Computed values

* KHSi2O5 (Pnma, No. 62): r²SCAN elastic constant C44 36.6 GPa, elastic constant C55 30.6 GPa, elastic constant C66 17.2 GPa